Computed values

hydroxylated hexagonal La₂O₃(0001) with a surface OH concentration of 10.0 × 10¹⁴ cm⁻², surface O atom (bonded to H and 2 La, and to In of the adsorbate; donating an H bond to O; 0.2 Å above the adsorbate-free surface's top heavy atom) beside the adsorbed product of the step O-H* + InMe3 → O-InMe2* + CH4, coverage = 0.83/nm2
functional: HSE06 ΔSCF on r2SCAN+rVV10 geometries
remark: its lab check passed, but had no case like this; one of several forms of this termination; the surface is metastable, as it has a lower form; the product may have lower forms; a little less sure, as it converged slowly
EB(O 1s) (adsorbate-free surface E_vac = 0, calibrated to one experimental line): 534.38 eV

hydroxylated monoclinic HfO2(-111), with 2.3 terminal OH and 2.3 bridging OH per nm², surface O atom (bonded to H and Hf, and to Ir of the adsorbate; 0.1 Å above the adsorbate-free surface's top heavy atom) beside the adsorbed product of the step O-H* + Ir(acac)3 → O-Ir(acac)2* + Hacac, coverage 0.76 per nm²
functional: PBEsol ΔSCF on r2SCAN+rVV10 geometries
remark: its lab check passed, but had no case like this; the product may have lower forms
EB(O 1s) (adsorbate-free surface E_vac = 0, calibrated to one experimental line): 536.71 eV
O 1s core-level shift with respect to the substrate line: 1.36 eV

hydroxylated wurtzite ZnO(0001) (5.6 bridging OH/nm²), O atom (in C5H14NOSn; bonded to H and Sn, and to Zn of the surface; donating an H bond to O) of the adsorbed product of the step O-Sn(iPr)(NMe2)2* + H2O → O-Sn(iPr)(NMe2)(OH)* + HNMe2 (earlier: Sn(iPr)(NMe2)3 binds at O-H and loses NMe2 as HNMe2), coverage = 0.92/nm2
functional: HSE06 ΔSCF on r2SCAN+rVV10 geometries
remark: its lab check passed, but had no case like this; the slab has an unscreened polarization field; the slab's own field lowers the top's lines by roughly 0.2 eV against the substrate's; the product may have lower forms
EB(O 1s) (adsorbate-free surface E_vac = 0, calibrated to one experimental line): 534.40 eV
O 1s core-level shift with respect to the substrate line: 1.29 eV

hydroxylated monoclinic ZrO₂(-111) surface (4.5 bridging OH/nm²), surface O atom (bonded to 3 Zr, and to Si of the adsorbate; 0.8 Å below the adsorbate-free surface's top heavy atom) beside intact adsorbed Si(OEt)4, coverage = 0.75/nm2
functional: PBEsol ΔSCF on r2SCAN+rVV10 geometries
remark: its lab check passed, but had no case like this; a bond of the surface opens
EB(O 1s) (adsorbate-free surface E_vac = 0, calibrated to one experimental line): 535.69 eV
O 1s core-level shift with respect to the substrate line: 0.86 eV

(2×1)-reconstructed Si(100) surface with each dimer atom capped by one Cl, O atom (bonded to 2 Si of the surface) of reacted SOCl2 (split into Cl2S (with no bond to the surface) and O (on Si)), coverage = 0.85/nm2
functional: PBEsol ΔSCF on r2SCAN+rVV10 geometries
remark: its lab check passed, but had no case like this; other products may be lower
EB(O 1s) (adsorbate-free surface E_vac = 0, calibrated to one experimental line): 536.98 eV

α-cristobalite SiO2(101) with 4.9 single silanols per nm², O atom (in H2IO3Si; bonded to 2 O) of the adsorbed product of the step O-SiH2I* + O3 → O-SiHI(OOOH)* (earlier: SiH2I2 binds at O-H and loses I as HI), coverage 0.61 per nm²
functional: HSE06 ΔSCF on r2SCAN+rVV10 geometries
remark: its lab check passed, but had no case like this; the product may have lower forms; less sure, as electrons probably drifted into a level that the hole pulls down
EB(O 1s) (adsorbate-free surface E_vac = 0, calibrated to one experimental line): 541.34 eV
O 1s core-level shift with respect to the substrate line: 3.38 eV

hydroxyl-covered anatase TiO₂(001) with a terminal OH density of 4.7 × 10¹⁴ cm⁻², O atom (in C6H15O3Ti; bonded to C and Ti, and to Ti of the surface) of the adsorbed product of the step O-H* + Ti(OEt)4 → O-Ti(OEt)3* + EtOH, coverage = 0.78/nm2
functional: r2SCAN ΔSCF on r2SCAN+rVV10 geometries
remark: its lab check passed, but had no case like this; the real surface's full reconstruction is left out; the product may have lower forms
EB(O 1s) (adsorbate-free surface E_vac = 0, calibrated to one experimental line): 537.00 eV
O 1s core-level shift with respect to the substrate line: 1.34 eV
initial-state part of BE(O 1s) − BE(substrate O 1s): 0.49 eV
final-state relaxation term in BE(O 1s) − BE(substrate O 1s): 0.85 eV

Pt(111)/a-Al₂O₃/Pt(111), O atom (bonded to 3 Al at 1.83 to 1.91 Å; 4.1 Å into the amorphous Al2O3 from the electrode's outer plane) in a stack
functional: LAK ΔSCF on r2SCAN geometries
remark: atoms' shifts narrowly missed their lab check; one small model of the interface; the oxide's binding energies are probably too high
Fermi-level-referenced O 1s binding energy (calibrated with one measured line): 529.91 eV

0.25 ML O(hcp)/Ru(0001)-(2×2), surface O atom (bonded to 2 Ru, and to Ti of the adsorbate; 0.4 Å above the adsorbate-free surface's top heavy atom) beside intact adsorbed TiF4, coverage = 0.99/nm2
functional: RPBE ΔSCF on r2SCAN+rVV10 geometries
remark: its lab check passed, but had no case like this; a bond of the surface opens
O 1s BE (vs. EF, one-point calibration to experiment): 530.07 eV

amorphous InGaZnO₄ with a surface OH density of 6.9 nm⁻², surface O atom (bonded to Ga, and to Zr of the adsorbate; 0.4 Å below the adsorbate-free surface's top heavy atom) beside the adsorbed product of the step O-H* + O-Zr(NEtMe)3* → (O)2Zr(NEtMe)2* + HNEtMe (earlier: Zr(NEtMe)4 binds at O-H and loses NEtMe as HNEtMe), coverage = 0.86/nm2
functional: r2SCAN ΔSCF on r2SCAN+rVV10 geometries
remark: its lab check passed, but had no case like this; one small patch, and a learned potential made the glass; the surface is metastable, as it has a lower form; the product may have lower forms
EB(O 1s) (adsorbate-free surface E_vac = 0, calibrated to one experimental line): 534.51 eV
O 1s core-level shift with respect to the substrate line: -0.04 eV
initial-state part of BE(O 1s) − BE(substrate O 1s): -0.39 eV
final-state relaxation term in BE(O 1s) − BE(substrate O 1s): 0.35 eV

amorphous Al2O3 with 7.2 OH per nm², O atom (bonded to C and Si; accepting an H bond from O) of intact adsorbed SiPh(OMe)3, coverage 0.45 per nm²
functional: HSE06 ΔSCF on r2SCAN+rVV10 geometries
remark: its lab check passed, but had no case like this; one small patch, and a learned potential made the glass; the surface is metastable, as it has a lower form
EB(O 1s) (adsorbate-free surface E_vac = 0, calibrated to one experimental line): 538.21 eV
O 1s core-level shift with respect to the substrate line: 2.22 eV

clean Ir(111), O atom (bonded to N) of intact adsorbed Co(CO)3(NO), coverage = 0.98/nm2
functional: r2SCAN ΔSCF on r2SCAN+rVV10 geometries
remark: its lab check passed, but had no case like this; at best metastable, as a reacted form is lower; a charge-transfer final state, so the main line may lie higher
O 1s BE (vs. EF, one-point calibration to experiment): 532.75 eV